Calculated properties

Calculations on orthorhombic MgPoO₃ (Pnma, no. 62) with G0W0@r2SCAN (with r2SCAN's spin-orbit coupling added) yield a computed direct QP gap (G₀W₀+SOC) of 4.01 eV and a lowest direct bandgap relative to the fundamental bandgap (one-shot GW with spin-orbit interaction) of 0.07 eV.